[DFT-r2SCAN] B2 RuAl, (110) face, thickness t = 10.6 Å: work function Φ = 4.77 eV